First-principles data

compound & space group & functional & remark & volume per atom [A^3/atom] \\
\hline
InGa6PN3Sb3 & Cm & r2SCAN meta-GGA & - & 19.1 \\
CdBr2 & C2/m & HSE06+D3 & - & 30.0 \\
zincblende BeTe & - & AM05 & - & 22.2 \\
tetragonal CdHgGeSiP$_4$ & #82 & r²SCAN+rVV10 & - & 21.6 \\
tetragonal ordered InSb$_{0.5}$P$_{0.5}$ & #115 & DFT (PBEsol) & - & 29.8 \\
trigonal Cs$_3$RbNa$_2$As$_2$ & #156 & r2SCAN meta-GGA & - & 39.5 \\
SiSbS3 & R-3, rhombohedral & rev-vdW-DF2 & - & 23.3 \\
tetragonal ZrV$_2$Ge$_2$ & #127 & DFT (PBEsol) & - & 15.4 \\
monoclinic NaMg$_2$AlSeS$_3$ & #8 & SCAN+rVV10 & - & 23.1 \\
rhombohedral ZrTi$_2$Ni$_9$ & #166 & r²SCAN+SOC & - & 11.9 \\
tetragonal TaV$_3$Pd$_4$ & #107 & DFT (PBEsol) & - & 14.5 \\
SnGeS4 & I-4 & HSE06 hybrid DFT & - & 26.9 \\
LaAuSTe & R-3m & r²SCAN+D3(BJ) & - & 28.1 \\
MoW3Os2Te8 & P1 & HSE06 hybrid DFT & - & 25.6 \\
NiMoO4 & Cmcm & HSE06 hybrid DFT & - & 12.8 \\
monoclinic Au$_7$CdInGa$_2$ & #5 & r2SCAN meta-GGA & doubtful: it relaxed to a cell whose proportions differ from the given one's by over 8% & 19.5 \\
PdPt3In4 & Im-3m & DFT (PBEsol) & - & 17.4 \\
tetragonal CoRh$_4$ & #87 & r2SCAN meta-GGA & - & 13.3 \\
Lu2Pt & Pnma & DFT (PBEsol) & - & 22.5 \\
MgHfAs2 & R-3m & DFT (PBEsol) & - & 20.1 \\
monoclinic NiPtO$_4$ & #10 & vdW-DF-C09 & - & 10.4 \\
tetragonal Ti$_2$Mn$_2$Co$_2$SnGe & #115 & r²SCAN+rVV10 & - & 12.7 \\
monoclinic Ga$_5$AlN$_2$As$_4$ & #8 & DFT (PBEsol) & - & 18.3 \\
triclinic Cd$_2$SnPbAs$_2$Sb$_2$ & #1 & SG4 & - & 31.6 \\